Calculated properties

SrPdBr6 (space group R-3, No. 148), [1-100] axis strained by +2%, remaining dimensions unchanged / HSE06 / nearest-neighbor distance averaged over all atoms 2.558 angstrom / d_min(Br–first shell) 2.474 angstrom / longest Br–neighbour distance in the first coordination sphere 2.475 angstrom
SrLaRu2Ge2 (space group P4mm), +2.25% shear strain between [100] and [001] / r²SCAN / nearest-neighbor distance averaged over all atoms 2.697 angstrom / d_min(Ru–first shell) 2.494 angstrom / longest Ru–neighbour distance in the first coordination sphere 2.516 angstrom
Pb4HgS5 (space group I4, No. 79) / HSE06 (remark: doubtful: two programs disagree under PBEsol) / nearest-neighbor distance averaged over all atoms 2.780 angstrom / mean bond length between the Hg site and its 5 nearest neighbours 2.755 angstrom
W7Co6 (space group R-3m, No. 166), (10-10) biaxial strain, ε_∥ = +2.4%, ε_⊥ = 0 / r²SCAN / nearest-neighbor distance averaged over all atoms 2.505 angstrom / d_min(Co–first shell) 2.355 angstrom / longest Co–neighbour distance in the first coordination sphere 2.983 angstrom
rhombohedral molybdenum disulphide, +6.75% shear, axes [11-20] and [0001] / HSE06+D3 / nearest-neighbor distance averaged over all atoms 2.378 angstrom / d_min(S–first shell) 2.377 angstrom / longest S–neighbour distance in the first coordination sphere 2.384 angstrom
ordered GeSe0.25Te0.75 (space group Cm, No. 8), +1.8% shear, axes [010] and [001] / HSE06 / nearest-neighbor distance averaged over all atoms 2.707 angstrom / d_min(Te–first shell) 2.778 angstrom / longest Te–neighbour distance in the first coordination sphere 3.353 angstrom
TaNbO5 (space group Cm, No. 8), +4.5% shear, axes [001] and [010] / HSE06 / nearest-neighbor distance averaged over all atoms 1.855 angstrom / d_min(O–first shell) 1.822 angstrom / longest O–neighbour distance in the first coordination sphere 2.086 angstrom
Cu2NiO2 (space group C2/c, No. 15), spiral order, spins rotating in 90° steps / PBEsol / nearest-neighbor distance averaged over all atoms 1.849 angstrom
Y2NiZn (space group P21/m), +1.6% uniaxial strain along [001], other dimensions held / r²SCAN / nearest-neighbor distance averaged over all atoms 2.759 angstrom / d_min(Y–first shell) 2.780 angstrom / longest Y–neighbour distance in the first coordination sphere 3.167 angstrom
B19 VPt, [100] axis strained by +3.6%, remaining dimensions unchanged / r²SCAN / nearest-neighbor distance averaged over all atoms 2.683 angstrom / d_min(Pt–first shell) 2.683 angstrom / longest Pt–neighbour distance in the first coordination sphere 2.853 angstrom
Pb3Au2Zn2P4 (space group P-3m1), +2.4% shear strain between [11-20] and [0001] / r²SCAN / nearest-neighbor distance averaged over all atoms 2.619 angstrom / d_min(Pb–first shell) 3.047 angstrom / longest Pb–neighbour distance in the first coordination sphere 3.603 angstrom
ZrCo7 (space group Fm-3m, No. 225), fixed ZrIr7 cell / r²SCAN / nearest-neighbor distance averaged over all atoms 2.760 angstrom / mean bond length between the Co site and its 12 nearest neighbours 2.760 angstrom
BiGaSeO6 (space group P312, No. 149), fixed BiGaTeO6 cell / HSE06 / nearest-neighbor distance averaged over all atoms 1.912 angstrom / mean bond length between the Se site and its 6 nearest neighbours 1.822 angstrom
Ti3VS3Se5 (space group P3m1, No. 156), [1-100] axis strained by +3%, remaining dimensions unchanged / rev-vdW-DF2 / nearest-neighbor distance averaged over all atoms 2.506 angstrom / d_min(V–first shell) 2.424 angstrom / longest V–neighbour distance in the first coordination sphere 2.455 angstrom
Ru3Ir (space group Immm, No. 71), fixed Fe3Ir cell / r²SCAN / nearest-neighbor distance averaged over all atoms 2.533 angstrom / average first-shell bond length around the Ru site 2.675 angstrom
Mg2HgZnSe4 (space group R3m, No. 160), fixed Mg2HgZnS4 cell / PBEsol / nearest-neighbor distance averaged over all atoms 2.417 angstrom / mean bond length between the Se site and its 4 nearest neighbours 2.444 angstrom